GaAlNP (space group Pm), [001], [100] shear strain component = +2.25% / PET-OMat-S (machine-learned potential) / softest optical mode frequency at q = 0 (negative if unstable): 57.30 1/cm
MgZn2SeTe2 (space group Cm) / MACE-MPA-0 (machine-learned potential) / softest optical mode frequency at q = 0 (negative if unstable): 38.66 1/cm
cristobalite-type boron orthophosphate (space group I-4) / AM05 / softest optical mode frequency at q = 0 (negative if unstable): 217.1 1/cm
trigonal tellurium, +3.6% (0001) biaxial strain / DFT-LDA / softest optical mode frequency at q = 0 (negative if unstable): 85.30 1/cm
yttrium orthotantalate (space group P-4m2) / SevenNet-l3i5 (machine-learned potential) / softest optical mode frequency at q = 0 (negative if unstable): -172.1 1/cm
AlIrCoTi (space group Pmmm) / revPBE / softest optical mode frequency at q = 0 (negative if unstable): 144.9 1/cm
1T-nickel ditelluride (space group P-3m1), uniaxial [0001] strain of -3%, laterally clamped / DFT-LDA / softest optical mode frequency at q = 0 (negative if unstable): 91.63 1/cm
In2CuLiSe4 (space group I-4), -1.2% (001) biaxial strain / GGA-PBE / softest optical mode frequency at q = 0 (negative if unstable): 57.65 1/cm
Pd2SrAs2 (space group I4/mmm), at 2 GPa / PET-MAD-S 1.6 (machine-learned potential) / softest optical mode frequency at q = 0 (negative if unstable): 26.58 1/cm
ZrSnTe (space group P4/nmm), on the lattice of ZrGeTe / GGA-PBE / softest optical mode frequency at q = 0 (negative if unstable): 91.49 1/cm
InSc2YN4 (space group I-4m2), +1.5% (001) biaxial strain / GGA-PBEsol / softest optical mode frequency at q = 0 (negative if unstable): 95.82 1/cm
ordered Sn0.5Si0.5O2 (space group P-6m2) / GGA-PBEsol / softest optical mode frequency at q = 0 (negative if unstable): -122.0 1/cm / ⟨ε∞⟩: 2.284 / directionally averaged long-wavelength refractive index: 1.511 / extraordinary minus ordinary refractive index: 0.025
AlGaCu2O4 (space group P2/m) / SevenNet-l3i5+D3(BJ) (machine-learned potential) / softest optical mode frequency at q = 0 (negative if unstable): 20.86 1/cm
Pb4PtRh (space group I422) / GGA-PBE / softest optical mode frequency at q = 0 (negative if unstable): 53.33 1/cm
wurtzite cadmium(II) sulfide / r2SCAN meta-GGA / softest optical mode frequency at q = 0 (negative if unstable): 42.38 1/cm / ⟨ε∞⟩: 5.400 / directionally averaged long-wavelength refractive index: 2.324 [lab value: electronic permittivity 5.27 (298 K), refractive index 2.506 (greenockite, at 589 nm, anisotropic crystal)]
cobalt monoselenide (space group P6_3/mmc), at 3 GPa / PET-OMat-S (machine-learned potential) / softest optical mode frequency at q = 0 (negative if unstable): 94.69 1/cm